With r2SCAN, we obtain for Ca₃SeSiC₂ (space group #65) a largest normal-mode wavenumber at the simulation cell's Brillouin-zone center of 1116 1/cm.

With HSE06, we obtain for Ga₂Al₂InPAs₄ (space group #8) a largest normal-mode wavenumber at the simulation cell's Brillouin-zone center of 409.6 1/cm and a ΔE_mix vs. Cm InAl₄PAs₄ and Cm InGa₄PAs₄ of 0.564 meV atom⁻¹.

Calculations on PoTeSe₄ (space group #5) with LDA (remark: doubtful: it relaxed to a cell whose proportions differ from the given one's by over 8%) yield a largest normal-mode wavenumber at the simulation cell's Brillouin-zone center of 172.3 1/cm.

With SevenNet-l3i5 (machine-learned potential), we obtain for Ni₃Cu (space group #69) a largest normal-mode wavenumber at the simulation cell's Brillouin-zone center of 287.6 1/cm.

With rigid-ion Morse (force field), we obtain for cubic ZrBaO₃ (space group #221) a largest normal-mode wavenumber at the simulation cell's Brillouin-zone center of 928.5 1/cm.

Calculations on BiSc₄Ag₂AsSe₄ (space group #21) with PBEsol yield a largest normal-mode wavenumber at the simulation cell's Brillouin-zone center of 275.4 1/cm and a ΔE_mix vs. I4̄m2 AgSc₂AsSe₂ and I4̄m2 AgSc₂BiSe₂ of 0.229 meV atom⁻¹.

Calculations on SnO (space group #29) with BEEF-vdW yield a largest normal-mode wavenumber at the simulation cell's Brillouin-zone center of 480.8 1/cm.

Calculations on GaCa₂SbO₆ (space group #87) with PBEsol yield a largest normal-mode wavenumber at the simulation cell's Brillouin-zone center of 766.2 1/cm.

Calculations on GaAl₃N₄ (space group #186) with PBEsol yield a largest normal-mode wavenumber at the simulation cell's Brillouin-zone center of 727.2 1/cm and a ΔE_mix vs. P63mc AlN and P63mc GaN of 2.938 meV atom⁻¹.

Calculations on Zr₄AsP₃Te₂Se₂ (space group #1) with r2SCAN yield a largest normal-mode wavenumber at the simulation cell's Brillouin-zone center of 318.8 1/cm and a ΔE_mix vs. Imm2 Zr₂As₂TeSe and Imm2 Zr₂P₂TeSe of 2.303 meV atom⁻¹.

With r2SCAN+D3(BJ), we obtain for HfTiSe4 (space group C2/m) a largest normal-mode wavenumber at the simulation cell's Brillouin-zone center of 296.1 1/cm.

With r2SCAN, we obtain for TiZr₃S₈ (space group #1) a largest normal-mode wavenumber at the simulation cell's Brillouin-zone center of 398.6 1/cm and a ΔE_mix vs. P21/c TiS₂ and P21/c ZrS₂ of 13.20 meV atom⁻¹.